When the (11-20) PdTeSe surface [P3m1, no. 156] (4.0 Å thick) is calculated with DFT (PBE), the mean NN distance is 2.537 Å, the extent of the slab's atomic coordinates along the surface normal is 2.700 Å and the closest atom–atom distance is 2.530 Å.

When zincblende zinc(II) oxide is calculated with DFT (PBEsol), the G_VRH is 38.85 GPa, the Young's modulus (Voigt–Reuss–Hill average) is 107.0 GPa, the single-crystal elastic constant C11 is 169.8 GPa, the single-crystal elastic constant C12 is 132.9 GPa, the single-crystal elastic constant C44 is 63.65 GPa and the VRH Poisson's ratio is 0.377. In experiments on ZnO (P63mc), the shear modulus is 45.6 GPa (polycrystal, 298 K) and the Young's modulus is 129 GPa (approximate, value used for microwire). In experiments on ZnO (wurtzite, P63mc), the Poisson's ratio is 0.35 (single crystal, average computed from measured stiffnesses).

When ellisite (Tl3AsS3) [R3m, no. 160] is calculated with DFT (PBEsol), the enthalpy of formation is -0.3 eV/atom.

When the point defect Te_Bi^0 (site 1 of 2) in GeBi4Te7 [P-3m1, no. 164] (supercell of 36 atoms) is calculated with rVV10, the average outward relaxation of the first-neighbor shell around the defect is -0.023 Å and the max. displacement of host atoms is 0.071 Å.

When the (110) Ru2NbTa surface [P4/mmm, no. 123] (4.3 Å thick) is calculated with DFT (PBE), the mean NN distance is 2.621 Å, the extent of the slab's atomic coordinates along the surface normal is 2.152 Å and the closest atom–atom distance is 2.612 Å.

When the (0001) surface of corundum-type Ti2O3 [R-3c] (9.3 Å film) is calculated with DFT (r2SCAN), the E_surf is 1.8 J/m^2.

We ran DFT (LDA) on Sr2HfZrS4O2 [C2/m] (remark: doubtful: the cell and its end members may not have kept one structure) and found that its mixing energy relative to Sr2HfZrO6 and Sr2HfZrS6 in the I4/m structure is 15.94 meV/atom.

When MoOSe [P213, no. 198] is calculated with DFT (PBEsol), the unit-cell parameter a is 5.562 Å.

When WMoSe4 [Pmma] is calculated with PBE+D3(BJ) (remark: doubtful), the electron effective mass is 0.64 mₑ.

We ran DFT (LDA) on the (11-20) face of lithium selenogallate (LiGaSe2) [R3m, no. 160] (6.1 Å thick) (remark: doubtful: it includes the strain energy of another functional's geometry) and found that its E_surf is 0.4 J/m^2.

We ran PET-OMAD-S (machine-learned potential) on the point defect Va_Al^0 (site 1 of 3) in Al6NbTa [Cmmm, no. 65] (-0.75% biaxial strain in the (010) plane ({001} in the parent tetragonal cell), 32-atom supercell, referenced to the pure elements) and found that its defect formation enthalpy ΔHf is 1.9 eV.

We ran PBE0@PBE on the (010) Ge5SSeTe3 surface [Cm, no. 8] (4.1 Å thick) and found that its calculated energy band gap is 2.1 eV.